{"compound": "alpha-quartz SiO2", "space_group": "P3221", "system": "interstitial O, charge -2", "method": "r²SCAN", "remark": "such values missed their lab check; the frozen core may make Si's shifts 10 to 20% too large", "initial-state Si 2p binding-energy shift from the perfect crystal (one atom 1.7 Å from the defect's centre, the lower in value of 2 sorts there) [eV]": -2.76, "initial-state Si 2p binding-energy shift from the perfect crystal (one atom 1.7 Å from the defect's centre, the higher in value of 2 sorts there) [eV]": -2.70, "initial-state Si 2p binding-energy shift from the perfect crystal (one atom 2.8 Å from the defect's centre) [eV]": -1.83, "initial-state Si 2p binding-energy shift from the perfect crystal (one atom 3.0 Å from the defect's centre) [eV]": -2.15, "initial-state Si 2p binding-energy shift from the perfect crystal (one atom 3.3 Å from the defect's centre) [eV]": -1.43}
{"compound": "4H-SiC", "space_group": "P63mc", "system": "P on C's site next to interstitial C, 4H polytype, charge -1, on the C site with 4 Si at 1.88 to 1.90 Å", "method": "r²SCAN", "remark": "such values missed their lab check; the frozen core may make Si's shifts 10 to 20% too large", "initial-state Si 2p binding-energy shift from the perfect crystal (one atom 1.5 Å from the defect's centre) [eV]": -0.67, "initial-state Si 2p binding-energy shift from the perfect crystal (one atom 1.9 Å from the defect's centre) [eV]": -0.79, "initial-state Si 2p binding-energy shift from the perfect crystal (one atom 2.5 Å from the defect's centre) [eV]": -0.64, "initial-state Si 2p binding-energy shift from the perfect crystal (one atom 2.6 Å from the defect's centre) [eV]": -1.51, "initial-state Si 2p binding-energy shift from the perfect crystal (one atom 3.1 Å from the defect's centre) [eV]": -0.20, "initial-state Si 2p binding-energy shift from the perfect crystal (one atom 3.2 Å from the defect's centre) [eV]": -0.29}
{"compound": "beta-Si3N4", "space_group": "P63/m", "system": "N on Si's site, charge -1", "method": "r²SCAN", "remark": "such values missed their lab check; the frozen core may make Si's shifts 10 to 20% too large", "initial-state Si 2p binding-energy shift from the perfect crystal (one atom 3.5 Å from the defect's centre) [eV]": -1.48}
{"compound": "Si", "system": "substitutional Te adjacent to the N interstitial, charge +1", "method": "r²SCAN", "remark": "such values missed their lab check; one k-point can split like atoms by about 0.3 eV; the frozen core may make Si's shifts 10 to 20% too large", "initial-state Si 2p binding-energy shift from the perfect crystal (one atom 4.4 Å from the defect's centre, the lower in value of 2 sorts there) [eV]": 0.16, "initial-state Si 2p binding-energy shift from the perfect crystal (one atom 4.4 Å from the defect's centre, the higher in value of 2 sorts there) [eV]": 0.72, "initial-state Si 2p binding-energy shift from the perfect crystal (mean over 2 atoms 4.5 Å from the defect's centre) [eV]": 0.37, "initial-state Si 2p binding-energy shift from the perfect crystal (mean over 2 atoms 4.8 Å from the defect's centre) [eV]": -0.06, "initial-state Si 2p binding-energy shift from the perfect crystal (mean over 2 atoms 5.0 Å from the defect's centre) [eV]": 0.35, "initial-state Si 2p binding-energy shift from the perfect crystal (one atom 5.5 Å from the defect's centre) [eV]": 0.18}